DFT results

When monoclinic ordered In0.75Al0.25P (Pm) is calculated with DFT-r2SCAN, the mean distance from the P site to its 4 nearest neighbours is 2.511 Å.